{"compound": "dissociation of adsorbed CH3CH2OH into CH2CH2OH* and H* on Ru(0001) bearing 1.3 hexafluoroacetylacetonate per nm²", "system": "1.59 nm² cell, hfac: hexafluoroacetylacetonate", "method": "rev-vdW-DF2", "remark": "this method missed its lab check on clean surfaces' barriers; the clean surface's cell may differ in width", "ΔΔE_TS (covered − clean, each vs. gas phase) [eV]": -0.33}
{"compound": "reaction AlH3(N(CH3)3)* → AlH3* + N(CH3)3* on Al/Co-terminated CoAl(110) precovered with 14.3 Al per nm²", "system": "slab cell with a surface area of 0.91 nm²", "method": "rev-vdW-DF2", "remark": "this method missed its lab check on clean surfaces' barriers; the clean surface was searched harder than the layer", "ΔΔE_TS (covered − clean, each vs. gas phase) [eV]": 1.67}
{"compound": "the reaction CH3OH* → CH3* + OH* on Rh(211) precovered with 1.7 (Cp) per nm²", "system": "1.78 nm² cell", "method": "r2SCAN+rVV10//rev-vdW-DF2", "remark": "the same calculation in rev-vdW-DF2 missed its lab check on clean surfaces' barriers; the layer rearranges into a higher form than its reference, and a lower one may exist; the search may have missed a lower arrangement of the layer; the slab's lower magnetic state isn't used; the clean surface's cell may differ in width", "ΔΔE_TS (covered − clean, each vs. gas phase) [eV]": 0.32}
{"compound": "reaction Ni(CH2CHCH2)(Cp)* → Ni(cyclo[CCHCHCHCH])(CH2CHCH2)* + H* on Al/Ni-terminated NiAl(110) precovered with 3.0 (Cp) per nm²", "system": "slab cell with a surface area of 1.64 nm²", "method": "optB88-vdW//rev-vdW-DF2", "remark": "the same calculation in rev-vdW-DF2 missed its lab check on clean surfaces' barriers; the clean surface's cell may differ in width", "ΔΔE_TS (covered − clean, each vs. gas phase) [eV]": 0.85}
{"compound": "the reaction Al(C2H5)3* → Al(C2H5)2* + C2H5* on Al-terminated θ-CuAl2(001) precovered with 2.2 Me-amd per nm²", "system": "1.83 nm² cell, Me-amd: N,N'-dimethylacetamidinate", "method": "RPBE//rev-vdW-DF2", "remark": "the layer has a lower arrangement that the search missed; the barrier may be too high, as the path starts above the reactants' lowest state; the saddle has no imaginary mode on a rigid slab; the layer rearranges into a higher form than its reference, and a lower one may exist; the clean surface's cell may differ in width", "ΔΔE_TS (covered − clean, each vs. gas phase) [eV]": 2.09}
{"compound": "reaction SiH4* + F* → SiH3* + HF* on Si-terminated MnP-type RhSi(011) (axes b < a < c) precovered with 10.1 F per nm²", "system": "slab cell with a surface area of 1.58 nm²", "method": "RPBE//rev-vdW-DF2", "remark": "the layer has a lower arrangement that the search missed; the barrier may be too high, as the path starts above the reactants' lowest state; the surface itself rearranges; the layer rearranges into a lower form than its reference; may include a further rebuilding of the surface; it binds differently on the clean surface; the clean surface's value is doubtful", "ΔΔE_TS (covered − clean, each vs. gas phase) [eV]": 2.23}
{"compound": "the reaction Si2H6* → SiH3SiH2* + H* on Si-terminated TaSi2(10-12) precovered with 15.7 F per nm²", "system": "1.53 nm² cell", "method": "optB88-vdW//rev-vdW-DF2", "remark": "the same calculation in rev-vdW-DF2 missed its lab check on clean surfaces' barriers; the layer has a lower arrangement that the search missed; the surface itself rearranges; counts from the reactant's rearranged layer; the search may have missed a lower arrangement of the layer; may include a further rebuilding of the surface; it binds differently on the clean surface; the clean surface's value is doubtful", "ΔΔE_TS (covered − clean, each vs. gas phase) [eV]": 1.29}
{"compound": "RuCl2(CO)3(ads) → RuCl(CO)3(ads) + Cl(ads) over I-precovered (4.1 per nm²) Ru/Si-terminated RuSi(110) of the CsCl type", "system": "slab cell with a surface area of 0.97 nm²", "method": "optB88-vdW//rev-vdW-DF2", "remark": "the same calculation in rev-vdW-DF2 missed its lab check on clean surfaces' barriers; it binds differently on the clean surface", "ΔΔE_TS (covered − clean, each vs. gas phase) [eV]": 1.68}